Calculated properties

| Compound | Space group | Case | Theory | Electron work function [eV] |
|---|---|---|---|---|
| B2Ir3Tm | No. 191 | (10-10) surface, TmIr termination above B | r2SCAN | 4.87 |
| Ru6Si5Zn | No. 71 | (100) surface, Ru6Si5Zn termination above Ru6Si5Zn | r2SCAN | 4.83 |
| Li2Sn5 | No. 127 | (100) surface, a half layer of Sn termination above Sn and Li | r2SCAN | 4.14 |
| Hf6InN | No. 148 | (10-11) surface, In termination above Hf | r2SCAN | 4.21 |
| Heusler Co2FeGe | - | (100) surface, a half layer of FeGe termination above 2 Co | r2SCAN | 4.27 |
| η-Nb3Fe3N | Fd-3m | (111) surface, ending in 3 Fe over 3 Nb | r2SCAN | 4.19 |
| CInRuSc2 | No. 123 | (110) surface, RuInC termination above 2 Sc | r2SCAN | 4.60 |
| Cu3Mg2Ni | No. 166 | (01-12) surface, a half layer of Mg termination above NiCu | r2SCAN | 3.99 |
| GaLa3 | No. 221 | (111) surface, GaLa3 termination above GaLa3 | r2SCAN | 2.99 |
| LaRh4Sr | No. 216 | (111) surface, Rh termination above La | r2SCAN | 2.93 |
| SrCaGe2 | Pmc21 | (001) surface, ending in Sr over Ge | r2SCAN | 2.23 |
| L12 Pt3Zn | - | (100) surface, 2 Pt termination above PtZn | r2SCAN | 5.53 |
| Co6FeMn | No. 38 | (011) surface, a half layer of Co termination above 2 Co and FeCo | r2SCAN | 4.49 |
| L12 FeNi3 | Pm-3m | (110) surface, ending in FeNi over 2 Ni | r2SCAN | 4.04 |
| ZnPt3O6 | Cmmm | (110) surface, ending in half a plane of ZnPt over 2 O | r2SCAN | 5.12 |
| CaMgPb | Pnma | (001) surface, ending in Ca over Pb | r2SCAN | 2.69 |
| Pd2Ti | No. 139 | (101) surface, Pd termination above Ti | r2SCAN | 4.47 |
| BiO6Sr3 | No. 148 | (11-20) surface, O (out of SrO) termination above O, 2 Sr, O, O, Sr, O, SrO and 2 O | r2SCAN | 4.40 |
| P2Rh2Sr | No. 139 | (001) surface, Sr termination above P | r2SCAN | 3.06 |
| PuSn3 | No. 221 | (110) surface, a half layer of Sn termination above PuSn | r2SCAN | 3.99 |
| Ru2MnSn | Fm-3m | (111) surface, ending in half a plane of Ru over Sn | r2SCAN | 4.33 |
| FeGe3Pr | No. 107 | (001) surface, 2 Ge termination above Fe | r2SCAN | 4.15 |
| Ag2ScSn2Y | No. 156 | (10-10) surface, AgSn termination above YSc | r2SCAN | 4.50 |
| Co4MgTi | No. 216 | (110) surface, a half layer of Co termination above MgTiCo2 | r2SCAN | 4.05 |
| CuLaSn | No. 194 | (0001) surface, La termination above CuSn | r2SCAN | 2.57 |
| SbSc5Te5 | No. 12 | (001) surface, ScTe termination above ScTe and ScSb | r2SCAN+rVV10 | 3.16 |
| Ni5Pr | No. 191 | (0001) surface, PrNi2 termination above 3 Ni | r2SCAN | 3.69 |
| CaZnSi | P63/mmc | (10-10) surface, ending in 2 Ca over ZnSi | r2SCAN | 2.56 |
| AuCaSn | No. 44 | (001) surface, Ca termination above 2 Au | r2SCAN | 2.43 |
| Mn3Cr2Te8 | P-3m1 | (10-10) surface, ending in 2 Te over 2 Mn | r2SCAN+rVV10 | 5.42 |
| ErSbZr | No. 139 | (101) surface, Er termination above Zr | r2SCAN | 3.43 |
| N4Ta3Ti | No. 221 | (111) surface, TiTa3 termination above 4 N | r2SCAN | 5.06 |